Simulation summary

Calculations on the gas-phase dissociative electron attachment e⁻ + Hf(NEt2)2 → Hf(NEt2) + NEt2⁻ with r²SCAN-D4//ωB97X-D3(BJ) (remark: not checked against measurements) yield a 0 K thermochemical threshold energy of 2.88 eV.
Calculations on the gas-phase dissociative electron attachment e⁻ + Ru(allyl)I(CO)3 → RuI(CO)3⁻ + allyl with r²SCAN-D4//ωB97X-D3(BJ) (remark: not checked against measurements) yield a 0 K thermochemical threshold energy of -0.62 eV.
With r²SCAN-D4//ωB97X-D3(BJ), we obtain for the gas-phase ion-pair formation e⁻ + Si(OMe)2(OiPr) → Si(OMe)2⁺ + OiPr⁻ + e⁻ (remark: not checked against measurements) a 0 K thermochemical threshold energy of 9.58 eV.
Calculations on I⁻ formation from gaseous GeBr2I2 by electron-induced ion-pair dissociation, leaving GeBr2I⁺ with ωB97M-V//ωB97X-D3(BJ) (remark: not checked against measurements) yield a 0 K thermochemical threshold energy of 7.29 eV.
With B2GP-PLYP-D3(BJ)//ωB97X-D3(BJ), we obtain for I⁻ formation from gaseous SiCl2I by electron-induced ion-pair dissociation, leaving SiCl2⁺ (remark: not checked against measurements) a 0 K thermochemical threshold energy of 8.04 eV.
Calculations on the gas-phase ion-pair formation e⁻ + Mo(NMe2)4 → Mo(NMe2)3⁺ + NMe2⁻ + e⁻ with r²SCAN-D4//ωB97X-D3(BJ) (remark: not checked against measurements; a ground state's spin is unsure) yield a 0 K thermochemical threshold energy of 7.80 eV.
Calculations on the gas-phase EI fragmentation pathway SnH2Cl2 + e⁻ → SnH2Cl + Cl⁺ + 2e⁻ with CCSD(T)//ωB97X-D3(BJ) (remark: not checked against measurements) yield a 0 K thermochemical threshold energy of 16.80 eV.
Calculations on the gas-phase ion-pair formation e⁻ + SnCl(OH)2 → Sn(OH)2⁺ + Cl⁻ + e⁻ with r²SCAN-D4//ωB97X-D3(BJ) (remark: not checked against measurements) yield a 0 K thermochemical threshold energy of 7.72 eV.
Calculations on the gas-phase dissociative ionization e⁻ + BHMe2 → BMe2 + H⁺ + 2 e⁻ with B2GP-PLYP-D3(BJ)//ωB97X-D3(BJ) (remark: not checked against measurements) yield a 0 K thermochemical threshold energy of 17.92 eV.
With r²SCAN-D4//ωB97X-D3(BJ), we obtain for the gas-phase dissociative ionization e⁻ + AlCpH → AlH + Cp⁺ + 2 e⁻ (remark: not checked against measurements) a 0 K thermochemical threshold energy of 10.58 eV.
With ωB97M-V//ωB97X-D3(BJ), we obtain for the gas-phase dissociative ionization e⁻ + Et2S2 → CH3CH2SSCH2CH2⁺ (rearranged) + H + 2 e⁻ (parent molecule: diethyl disulfide) (remark: not checked against measurements) a 0 K thermochemical threshold energy of 10.46 eV.
With PBE0-D3(BJ)//ωB97X-D3(BJ), we obtain for the gas-phase dissociative ionization e⁻ + MoCpCl(CO) → MoCp(CO)⁺ + Cl + 2 e⁻ (remark: not checked against measurements) a 0 K thermochemical threshold energy of 10.90 eV.
With CCSD(T)//ωB97X-D3(BJ), we obtain for the gas-phase dissociative ionization e⁻ + GaMe2F → GaMeF⁺ + CH3 + 2 e⁻ (remark: not checked against measurements) a 0 K thermochemical threshold energy of 10.55 eV.
Calculations on the gas-phase dissociative electron attachment e⁻ + Ru(acac)3 → Ru(acac)2 + acac⁻ (acac: acetylacetonato) with PBE0-D3(BJ)//ωB97X-D3(BJ) (remark: not checked against measurements) yield a 0 K thermochemical threshold energy of 0.43 eV.
With r²SCAN-D4//ωB97X-D3(BJ), we obtain for the gas-phase ion-pair formation e⁻ + SO2F → SOF⁺ + O⁻ + e⁻ (remark: not checked against measurements) a 0 K thermochemical threshold energy of 12.35 eV.
With r²SCAN-D4//ωB97X-D3(BJ), we obtain for the gas-phase dissociative ionization e⁻ + GaCl2(OH2) → GaCl(OH2)⁺ + Cl + 2 e⁻ (remark: not checked against measurements) a 0 K thermochemical threshold energy of 11.05 eV.
With PBE0-D3(BJ)//ωB97X-D3(BJ), we obtain for the gas-phase dissociative electron attachment e⁻ + GeH2Me → GeHMe⁻ + H (remark: not checked against measurements) a 0 K thermochemical threshold energy of 1.56 eV.
Calculations on dissociative ionization of gaseous AlF2(NH2) to AlF2⁺ + NH2 + 2e⁻ by electron impact with CCSD(T)//ωB97X-D3(BJ) (remark: not checked against measurements) yield a 0 K thermochemical threshold energy of 13.25 eV.
With r²SCAN-D4//ωB97X-D3(BJ), we obtain for the gas-phase dissociative electron attachment e⁻ + InHMeCl → InHCl + CH3⁻ (remark: not checked against measurements) a 0 K thermochemical threshold energy of 2.54 eV.
Calculations on the gas-phase dissociative ionization e⁻ + PH2F → PHF + H⁺ + 2 e⁻ with ωB97M-V//ωB97X-D3(BJ) (remark: not checked against measurements) yield a 0 K thermochemical threshold energy of 16.78 eV.
With PBE0-D3(BJ)//ωB97X-D3(BJ), we obtain for the TiCl(NH2) + Cl⁻ channel of DEA to gaseous TiCl2(NH2) (remark: not checked against measurements) a 0 K thermochemical threshold energy of 1.28 eV.
With ωB97M-V//ωB97X-D3(BJ), we obtain for the gas-phase dissociative ionization e⁻ + GeCl2(NH2) → GeCl2⁺ + NH2 + 2 e⁻ (remark: not checked against measurements) a 0 K thermochemical threshold energy of 11.70 eV.
With r²SCAN-D4//ωB97X-D3(BJ), we obtain for the gas-phase dissociative electron attachment e⁻ + InH2(NEt2) → InH(NEt2) + H⁻ (remark: not checked against measurements) a 0 K thermochemical threshold energy of 2.21 eV.
Calculations on the gas-phase DEA process e⁻ + Ir(O2CH) → Ir + O2CH⁻ with ωB97M-V//ωB97X-D3(BJ) (remark: not checked against measurements; a ground state's spin is unsure) yield a 0 K thermochemical threshold energy of -0.18 eV.
With CCSD(T)//ωB97X-D3(BJ), we obtain for the gas-phase dissociative electron attachment e⁻ + ZnMe(nPr) → ZnMe + nPr⁻ (remark: not checked against measurements) a 0 K thermochemical threshold energy of 3.09 eV.
Calculations on dissociative ionization of gaseous W(CO)3(NH3) to W(CO)3⁺ + NH3 + 2e⁻ by electron impact with PBE0-D3(BJ)//ωB97X-D3(BJ) (remark: not checked against measurements) yield a 0 K thermochemical threshold energy of 9.72 eV.
With B2GP-PLYP-D3(BJ)//ωB97X-D3(BJ), we obtain for the gas-phase dissociative ionization e⁻ + W(CO)5(NCMe) → W(CO)5⁺ + MeCN + 2 e⁻ (NCMe: acetonitrile) (remark: not checked against measurements) a 0 K thermochemical threshold energy of 10.04 eV.
With CCSD(T)//ωB97X-D3(BJ), we obtain for the gas-phase ion-pair formation e⁻ + Hmmp → CH3OCH2C(CH3)2⁺ + OH⁻ + e⁻ (parent molecule: 1-methoxy-2-methyl-2-propanol) (remark: not checked against measurements) a 0 K thermochemical threshold energy of 9.11 eV.
Calculations on the gas-phase dissociative ionization e⁻ + AsH2(NEtMe) → AsH2⁺ + NEtMe + 2 e⁻ with CCSD(T)//ωB97X-D3(BJ) (remark: not checked against measurements) yield a 0 K thermochemical threshold energy of 11.61 eV.
With ωB97M-V//ωB97X-D3(BJ), we obtain for dissociative ionization of gaseous Nb(OH)4 to Nb(OH)3⁺ + OH + 2e⁻ by electron impact (remark: not checked against measurements) a 0 K thermochemical threshold energy of 10.77 eV.
With r²SCAN-D4//ωB97X-D3(BJ), we obtain for the gas-phase dissociative electron attachment e⁻ + TaCl3(OEt) → TaCl2(OEt)⁻ + Cl (remark: not checked against measurements) a 0 K thermochemical threshold energy of 3.74 eV.
Calculations on the reaction SnF4(NH3)(g) + e⁻ → SnF3(NH3)⁺(g) + F(g) + 2e⁻ with r²SCAN-D4//ωB97X-D3(BJ) (remark: not checked against measurements) yield a 0 K thermochemical threshold energy of 12.59 eV.